First-principles data

TiAgZn [P4/nmm] by r2SCAN -> D(E_F) 0.40 per eV per atom
SrAgAlSn2 [I-4m2] by r2SCAN -> mean Bader basin volume V_Bader of Sr 21.3 Å^3, mean Bader basin volume V_Bader of Ag 24.4 Å^3, mean Bader basin volume V_Bader of Al 16.2 Å^3, mean Bader basin volume V_Bader of Sn 33.9 Å^3
CrVO4-type TiPO4 [Cmcm] by r2SCAN+U -> c-axis hole effective mass 5.2 m₀, effective hole mass parallel to a 11 m₀, hole effective mass along [010] 50 m₀
TiIrAu [Cmcm] by r2SCAN -> L* (CIELAB colour) 80, color coordinate a* -1, CIELAB b* 1, C* 1
Ba6EuCl2F12 [P-6] by r2SCAN -> ⟨q_Bader⟩(Ba) 1.69 e, ⟨q_Bader⟩(Eu) 1.70 e, ⟨q_Bader⟩(Cl) -0.82 e, ⟨q_Bader⟩(F) -0.85 e
Cs2TlRuF6 [Fm-3m] by r2SCAN -> net magnetic moment μ 0.10 μB per atom
CaLaPtCu [F-43m] by r2SCAN -> volume-specific absorption cross-section σ_abs/V of a small sphere in H₂O (400–700 nm) 21 μm²/μm³, volume-specific absorption cross-section σ_abs/V of a small sphere in H₂O (700–1350 nm) 11 μm²/μm³
Rb2CuAs [Cmcm] by r2SCAN+rVV10 -> atomic volume 30.2 A^3/atom
Y6Ga2S3 [C2/m] by r2SCAN -> real part of the dielectric function at 633 nm -0.16, absorptive part ε_2 of the complex permittivity for 633 nm light 11
Cu2SiSeS2 [Imm2] by HSE06 -> calculated electronic band gap 1.27 eV
Ti3PdN [Imma] by r2SCAN -> Fermi-level DOS projected onto Ti 3d orbitals (per eV per Ti atom) 0.80, Fermi-level DOS projected onto Pd 4d orbitals (per eV per Pd atom) 0.22, Fermi-level DOS projected onto N 2p orbitals (per eV per N atom) 0.031
Ti5NbSn2 [P-4m2] by r2SCAN -> atomic volume 18.2 A^3/atom
calcium tetrafluoroborate [C2/m] by r2SCAN+rVV10 -> enthalpy of formation -3.44 eV/atom
MnPt2Cu [I4/mmm] by r2SCAN -> size of the Cu NMR quadrupolar coupling C_Q 10.7 MHz, frequency of the uppermost Cu NQR line 5.38 MHz
Cs2LiCrI6 [P-3m1] by r2SCAN+U+rVV10 -> E(VB) − E(VB−1) in the spin channel of the valence-band maximum 0.13 eV
AgPdSe2 [R-3m] by r2SCAN -> shear modulus 21.7 GPa, tensile modulus 60.0 GPa, ν 0.38, mass density 7.90 g/cc, hydrostatic bulk modulus 86.5 GPa, elastic anisotropy index Aᵁ 1.2
La6BiSe4 [Cmcm] by r2SCAN+rVV10 -> atomic volume 30.5 A^3/atom
BiCoTeO6 [P-31c] by r2SCAN+U -> m_e* in the ab plane 1.6 m₀, electron mass parallel to the c-axis 0.95 m₀
Hf6FeCo5 [Immm] by r2SCAN -> closest Hf–Co contact distance 2.73 Å, closest Hf–Fe contact distance 2.73 Å
Ni3S2 [P-421m] by r2SCAN -> spontaneous magnetization 0.051 T, spin polarization P at the Fermi energy -8 %
magnesium cobalt pyrophosphate [P21/c] by HSE06 -> maximum magnitude of the atomic-sphere moment μ(Co) 2.65 μB
YAgF4 [Cmmm] by HSE06 -> calculated smallest direct gap 4.38 eV, calculated band gap with SOC 4.25 eV
LaYMgAl [F-43m] by r2SCAN (remark: metallic, and in good metals electrons carry most of the heat) -> Wiedemann–Franz electronic thermal conductivity at 300 K 12 W/(m K), K/μ 1.45, v_l 4.69 km s⁻¹, shear sound velocity 2.81 km s⁻¹, Debye sound velocity v_D 3.11 km s⁻¹, T_Debye 308 K, κ_ph,min 0.64 W/(m K)
CaCu2F6 [C2/m] by r2SCAN shifted to the HSE06 gap -> direct optical absorption onset E_onset at 1 μm⁻¹ 5.03 eV, calculated onset–gap separation (E_onset − E_gap) 0.05 eV, direct optical absorption onset E_onset at 10 μm⁻¹ 5.52 eV, absorption coefficient at 589 nm from direct transitions 0.00 per μm, ideal solar conversion efficiency of a 0.5 micron thick PV cell without phonon-assisted absorption 0.0 %
Pd2RhSb [P4/mmm] by r2SCAN -> mean Bader basin volume V_Bader of Pd 15.4 Å^3, mean Bader basin volume V_Bader of Rh 15.8 Å^3, mean Bader basin volume V_Bader of Sb 16.5 Å^3
Mg2MnWO6 [P21/c] by r2SCAN+U -> max. atomic-sphere spin moment m_s 4.06 μB, E(best non-AM order) − E(best AM order) -2.6 meV per magnetic atom
La3CuSn3 [C2/m] by r2SCAN -> atomic volume 28.8 A^3/atom
LiLaTh2N4 [Cmcm] by r2SCAN shifted to the HSE06 gap with spin–orbit coupling -> calculated onset–gap separation (E_onset − E_gap) 0.83 eV, direct optical absorption onset E_onset at 10 μm⁻¹ 3.11 eV, absorption coefficient at 589 nm from direct transitions 0.93 per μm, ideal solar conversion efficiency of a 0.5 micron thick PV cell without phonon-assisted absorption 13.3 %
Tl2ScInBr6 [R-3] by r2SCAN+rVV10 shifted to the HSE06 gap -> direct optical absorption onset E_onset at 1 μm⁻¹ 3.16 eV, calculated onset–gap separation (E_onset − E_gap) 0.27 eV, direct optical absorption onset E_onset at 10 μm⁻¹ 3.23 eV, absorption coefficient at 589 nm from direct transitions 0.00 per μm, ideal solar conversion efficiency of a 0.5 micron thick PV cell without phonon-assisted absorption 3.0 %
Hf3Mn2Ag [P4/mmm] by r2SCAN -> shear modulus 60.9 GPa, tensile modulus 160 GPa, ν 0.31, mass density 12.3 g/cc, hydrostatic bulk modulus 143 GPa, elastic anisotropy index Aᵁ 0.38
K5Np2F12 [P-1] by r2SCAN+U -> mean Bader basin volume V_Bader of K 19.7 Å^3, mean Bader basin volume V_Bader of Np 16.6 Å^3, mean Bader basin volume V_Bader of F 16.1 Å^3
SrPbSn2Br8 [P2/m] by HSE06 -> calculated electronic band gap 2.88 eV